Computed values

[HSE06 on r²SCAN geometries] amorphous multicomponent oxide with In, Ga and Zn cations in a mole ratio of 2:3:1, O atom (bonded to 2 In, 1 Ga and 1 Zn; 2.60 Å from the defect) at interstitial H (charge -1; as H on metal; nearest metals Ga at 1.6 Å, In at 2.0 Å, Zn at 3.0 Å, Ga at 3.1 Å and In at 3.5 Å) (remark: such values missed their lab check; a learned potential made the glass; usually not the lowest form at this charge; includes a lasting rearrangement of the glass): nuclear quadrupole coupling constant C_Q of ¹⁷O = -2.98 MHz
[DFT (r2SCAN)] a-In-Ga-O (cation ratio In:Ga = 1:2), Ga atom (with a share of the trapped electrons; neighbours O at 1.87, 1.89, 1.96 and 1.98 Å; nearest metal In at 2.71 Å; 1.7 Å from the defect) at an O vacancy (charge 0; the missing O was bonded to 1 In and 2 Ga; nearest metals Ga at 1.7 Å, In at 1.8 Å, Ga at 2.4 Å, Ga at 3.4 Å and Ga at 3.4 Å) (remark: such values missed their lab check; a learned potential made the glass; it may ionize in a larger cell; the sign means little, as η is near 1): C_Q (e²qQ/h) of ⁷¹Ga = 6.5 MHz, asymmetry parameter of the nuclear quadrupole interaction = 0.84
[LAK on r²SCAN geometries] mercury-doped InAs (F-43m) with a dopant concentration of 2.8×10²⁰ atoms/cm³ (1.56% of the indium replaced), non-SOC calculation, ordered array of charge-neutral dopants, undoped r2SCAN+rVV10 cell parameters (remark: not checked against measurements): doping-induced valence band edge shift (aligned at the host cores) = 0.077 eV, unfolded spectral weight of the valence band maximum = 90 %, Hg character of the VBM = 3.3 %, doping-induced conduction band edge shift (aligned at the host cores) = 0.015 eV, CBM spectral weight = 100 %, Hg-projected weight of the conduction-band edge = 0.7 %
[HSE06 on r²SCAN geometries] GaAs (F-43m), O_As at the Ga core of the perfect 60° dislocation, Burgers vector 1/2⟨110⟩, line along ⟨110⟩, glide plane (111), core structure: glide set, with a 5/7 ring and a single period, one defect per 16.0 Å of line (remark: the same calculation in r2SCAN missed its lab check in Si; includes the potential of a charged line, which depends on the cell): binding energy to the dislocation (positive = attractive) at a Fermi level 0.17 eV above the VBM = 1.01 eV, binding energy to the dislocation (positive = attractive) at a Fermi level 1.08 eV above the VBM = 2.10 eV